Calculations on the (110) surface plane of AsCaPt [Pmc21, No. 26] (3.9 Å film) with hybrid DFT (HSE06) yield a computed smallest direct gap of 1.100 eV.
With HISS, we obtain for the (100) surface plane of BaMg2O3 [Immm, No. 71] (5.3 Å film) a computed smallest direct gap of 3.829 eV.